1. Y8P3Se4S (R-3m): BEEF-vdW DOS near EF (about ±0.4 eV) 0.356 states/eV per atom